Simulation summary

GGA-PBEsol gives stishovite (SiO2) (space group P42/mnm) (-1.5% uniaxial deformation along [100]) a lowest ω_opt(Γ) (< 0 if imaginary) of 220.0 1/cm and an orientationally averaged electronic relative permittivity εr,∞ of 3.463. When unstrained SiO2 (α-quartz, P3121) is measured, the electronic permittivity is 2.4. GGA-PBEsol gives AgCu2Ga (space group F-43m) (lattice fixed to that of AgCu2Al) a density of electronic states g(E) within roughly 0.2 eV on either side of the Fermi level of 0.267 states/eV per atom and an average Fermi velocity of 12.11 10⁵ m/s. GGA-PBEsol predicts that ordered Mg0.25Zn0.75S (space group Pm) (ordered, space group Pm, 33% unlike pairs) has an enthalpy of formation of -0.95 eV atom⁻¹. GGA-PBEsol predicts that δ-WN (space group P-6m2) (-0.5% uniaxial strain along [1-100]) (remark: without LO-TO splitting) has a top zone-centre optical mode of 483 1/cm. GLLB-SC predicts that cubic perovskite PbSnO3 has an average electron effective mass of 0.30 mₑ. HSE predicts that pyrite-type CdSe2 (space group Pa-3) has a computed minimum direct energy gap of 1.603 eV. HSE gives SrTi2SnO6 (space group P4/mmm) a computed bandgap energy of 2.54 eV. DFT-LDA gives ordered Cd0.375Hg0.375Zn0.25Se (space group Cmm2) an enthalpy of formation of -0.41 eV atom⁻¹. SCAN predicts that TaTi3Si4 (space group Pmmm) has a density of electronic states g(E) within roughly 0.2 eV on either side of the Fermi level of 0.562 states/eV per atom. MACE-MPA-0+D3(BJ) (machine-learned potential) predicts that Li7Cu2N3 (space group R-3m) has an enthalpy of formation of -0.42 eV atom⁻¹. GGA-PBE gives Ca2SbPO6 (space group Fm-3m) (under 12 GPa) a lowest ω_opt(Γ) (< 0 if imaginary) of -224.6 1/cm. PET-OMAD-S (machine-learned potential) gives TiNb2CN2 (space group Imm2) (+1.5% uniaxial deformation along [001]) an E(ε) − E(0) of 2.507 meV/atom and a σ (uniaxial, tension positive) of 5.161 GPa. PET-OMat-S+D3(BJ) (machine-learned potential) predicts that Rb2PdC2 (space group P-3m1) (lattice fixed to that of K2PdC2) has a bulk modulus B of 49 GPa. GGA-PBE predicts that TaMo3As4 (space group Fmm2) has a calculated density of 9.560 g/cm3 and a mean nearest-neighbor separation of 2.576 Å. PET-OMAD-S (machine-learned potential) gives MgCu4Sn (space group F-43m) (+1.5% uniaxial deformation along [110]) an average volume per atom of 14.2 Å³/atom. PET-OMAD-S (machine-learned potential) gives YGa3 (space group Pm-3m) (under 10 GPa) an average volume per atom of 16.7 Å³/atom.